Ge2BiSbSe5 (Cm), -0.5% uniaxial strain along [100] | evGW@r²SCAN | computed band gap 0.3 eV
YTiB4 (Immm), on the lattice of YZrB4 | PBEsol | electron-phonon coupling constant λ 0.310 | electrons' mean free path at 300 K 9.463 nm
Ni6Pt2Fe2CuMn (I4mm) | PBEsol | net moment 1.1 μB per atom
PdCoSi (F-43m) | PBEsol | volume 13 Å³ per atom
InZr4B2Se (P-6m2) | SevenNet-0 (machine-learned potential) | shear modulus (Hill average) 45.32 GPa | Young's modulus (Hill average) 119.9 GPa | elastic constant C11 164.1 GPa | elastic constant C12 79.33 GPa | elastic constant C13 85.48 GPa | elastic constant C33 191.7 GPa
Ir3Rb2CsS6 (Cm) | PBEsol | energy of formation -0.7 eV per atom
TlZnSr4 (P4/mmm) | r²SCAN | computed band gap 0.0 eV
MgZr2Al (I4/mmm) | r²SCAN | resistivity at 300 K 41 μΩ cm
SrGeP2 (I-42d) | TASK | computed band gap 1.5 eV
Al2InP2As (I-4m2) | PBEsol | transverse speed of sound in a polycrystal 3.231 km/s | elastic Debye temperature 377.9 K
SnCsH (P2_1/m) | HSE06 | lowest optical phonon at the zone centre (negative if imaginary) 45.39 cm⁻¹
Ca2SrBaO2Se2 (P3m1) | HSE06+BSE | refractive index at 589 nm with excitons 2.290